Calculated properties

Q: What does r2SCAN+U+rVV10 give for MnCl2·2H2O (C2/m)?
A: The avg. Bader charge (Mn) is 1.53 e, the avg. Bader charge (O) is -1.26 e, the avg. Bader charge (H) is 0.62 e and the avg. Bader charge (Cl) is -0.75 e.

Task: estimate the r²SCAN result for Ca3Pd8Cu (R3m, no. 160).
Answer: avg. Bader charge (Ca) 1.40 e, avg. Bader charge (Pd) -0.54 e and avg. Bader charge (Cu) 0.09 e

Q: What does r²SCAN give for Rb2LiIrF6 (Fm-3m, no. 225)?
A: The avg. Bader charge (Rb) is 0.91 e, the avg. Bader charge (Li) is 0.93 e, the avg. Bader charge (Ir) is 1.69 e and the avg. Bader charge (F) is -0.74 e.

Q: What does r²SCAN give for BaMg2Si (P4/nmm)?
A: The avg. Bader charge (Ba) is 1.09 e, the avg. Bader charge (Mg) is 0.81 e and the avg. Bader charge (Si) is -2.72 e.